Simulation summary

DFT-r2SCAN run on RaPdH2 (radium palladium hydride) [P4/mbm] finished: magnetic moment per atom = 0.0 μ_B/atom
r²SCAN+rVV10 run on AcCuSnSe3 (actinium copper tin selenide) [Cmcm] finished: min. optical phonon freq. (Γ point) = 36 cm^-1, maximum vibrational wavenumber = 186 cm^-1
r²SCAN+D4 run on SbSeBr [Pnma] finished: ΔHf = -0.5 eV per atom
DFT-r2SCAN run on TiVH3 (titanium vanadium hydride) [Pmm2] finished: maximum on-site magnetic moment = 1.02 μ_B, μ0M = 0.00 T, absolute spin polarisation at the Fermi level = 27 %, min(E_non-FM) − EFM = -133.6 meV per magnetic atom
DFT-HSE06 run on NaGeTaO5 [C2/c] finished: magnetic moment per atom = 0.0 μ_B/atom
DFT-r2SCAN run on BaPdP2 (barium palladium phosphide) [Cmcm] finished: volumetric mass density = 5.31 g/cm^3, signed distance to the hull of all other phases (positive above) = -23 meV per atom, E_coh per atom = 4.22 eV per atom, DOS at the Fermi level = 0.19 per eV per atom
r²SCAN+rVV10 run on ThAsTe [I4/mmm] finished: magnetic moment per atom = 0.0 μ_B/atom
r²SCAN+D3 run on Bi2PtSe2 (bismuth platinum selenide) [R-3m] finished: volumetric mass density = 10.21 g/cm^3, signed distance to the hull of all other phases (positive above) = 248 meV per atom, DOS at the Fermi level = 0.27 per eV per atom
r²SCAN+rVV10, for the best-conducting or the mean polarisation run on Li2Sb (lithium antimonide) [Cmcm] finished: lowest plasmon energy for the most conductive or the average polarisation = 2.71 eV
DFT-r2SCAN run on thallous formate [Cmcm] finished: average volume per atom = 19 Å³/atom
DFT-r2SCAN run on Sr2ZnWN4 [I-4] finished: average volume per atom = 16 Å³/atom
DFT-HSE06 run on FrLaO2 [P3121] finished: high-frequency relative permittivity = 3.16, min. optical phonon freq. = 34 cm^-1, maximum vibrational wavenumber = 625 cm^-1